[PBEsol] Sn3N4 [P31c, No. 159]: crystallographic density Dx = 5.789 g/cm^3, average nearest-neighbor distance ⟨dNN⟩ = 2.030 Å, unit-cell parameter a = 9.105 Å, length of lattice vector c = 6.588 Å, average distance from the Sn site to its 4 nearest neighbors = 2.041 Å; vs measured: Sn3N4 (γ, spinel, Fd-3m): density = 7.42 g/cm³
[MACE-MPA-0 (machine-learned potential)] BaWSb2 [I4/mmm, No. 139]: volume per atom = 28.7 Å³/atom